compound  symmetry  method  highest Γ-point phonon frequency without LO–TO splitting [cm^-1]  wavenumber of the softest optical phonon [cm^-1]  phonon ω_rms [cm^-1]
ScCo2B2  Imm2  r2SCAN  907  187  404